DFT results

[r2SCAN+rVV10 with HSE06 band edges] Fm-3m Pt(111) on P42/mnm TiO2(100) (remark: this method failed a lab check: a barrier's change between two metals on one substrate): electron barrier = 0.730 eV, hole barrier = 2.64 eV; vs experiment: Pt on TiO2 (rutile): Schottky barrier for electrons = 0 eV (n-type, in hydrogen atmosphere)
[r2SCAN+rVV10] PbZrO3(100)/MgAl2O4(110) interface, fit 2: work of separation = 0.985 J/m², shortest distance across = 1.77 Å, interface dipole = -0.269 eV